First-principles data

3C-carborundum (F-43m), hydrogen on the carbon site, charge state 0, 1 unpaired spin, H displaced from the lattice site by PBEsol (remark: from a small supercell, whose images affect the defect strongly) => on-site force constant of H along the softest direction 2.5 eV/Å², middle eigenvalue of the on-site force-constant matrix of H 3.3 eV/Å², on-site IFC of H (stiffest axis) 6.8 eV/Å²
wurtzite ZnO (P63mc), H on O's site, charge +1 by HSE06 (remark: rough, as an atom is too loosely held to be harmonic) => on-site force constant of H along the softest direction 1.8 eV/Å², middle eigenvalue of the on-site force-constant matrix of H 2.5 eV/Å², on-site IFC of H (stiffest axis) 2.5 eV/Å²
m-hafnium dioxide, hydrogen at an interstitial site, charge state -1 by HSE06 => on-site force constant of H along the softest direction 3.2 eV/Å², middle eigenvalue of the on-site force-constant matrix of H 7.3 eV/Å², on-site IFC of H (stiffest axis) 8.5 eV/Å²
diamond-cubic germanium (Fd-3m), hydrogen at an interstitial site, charge state +1 by HSE06 (remark: rough, as an atom is too loosely held to be harmonic) => on-site force constant of H along the softest direction 0.4 eV/Å², middle eigenvalue of the on-site force-constant matrix of H 0.4 eV/Å², on-site IFC of H (stiffest axis) 13.7 eV/Å²
cubic boron monophosphide, hydrogen on the phosphorus site, uncharged defect, hydrogen relaxed away from the ideal site by PBEsol (remark: from a small supercell, whose images affect the defect strongly) => on-site force constant of H along the softest direction 2.4 eV/Å², middle eigenvalue of the on-site force-constant matrix of H 2.4 eV/Å², on-site IFC of H (stiffest axis) 22.8 eV/Å²